First-principles data

According to vdW-DF2, MgY2CoO6 [R-3] has an average DOS within approximately ±0.2 eV of the Fermi level of 0.524 states/eV per atom, an electron spin polarization in an energy window around EF of -98.67 % and a maximum local spin moment of 0.703 Bohr magnetons.